{"compound": "rhombohedral LaAg4Sb2", "space_group": "#166", "system": "no spin", "method": "DFT-r2SCAN", "incompressibility [GPa]": 73}
{"compound": "trigonal Cs3Co2Cl9", "space_group": "#164", "method": "r²SCAN+U+rVV10", "ΔEf [eV per atom]": -1.4}
{"compound": "monoclinic CaBe(CO3)F2", "space_group": "#6", "system": "no spin", "method": "DFT-r2SCAN", "ΔEf [eV per atom]": -2.9}
{"compound": "Mo3C2", "space_group": "P63/mmc", "lab value": "Mo3C2 (phase not stated): formation enthalpy = -64 kJ/mol", "method": "DFT-r2SCAN", "ΔEf [eV per atom]": 0.0}
{"compound": "tetragonal LiMn2F6", "space_group": "#136", "method": "DFT-PBE", "volume per atom [A^3/atom]": 12}
{"compound": "orthorhombic AgIn", "space_group": "#51", "method": "DFT-r2SCAN", "volume per atom [A^3/atom]": 20}
{"compound": "orthorhombic RbCuZrS3", "space_group": "#63", "method": "DFT-r2SCAN", "volumetric mass density [g cm⁻³]": 4.10, "formation energy ΔEcp relative to the most competing phases [meV per atom]": -128, "E_coh per atom [eV per atom]": 4.69}
{"compound": "orthorhombic NdVO2N", "space_group": "#33", "method": "DFT-r2SCAN", "ΔEf [eV per atom]": -2.6}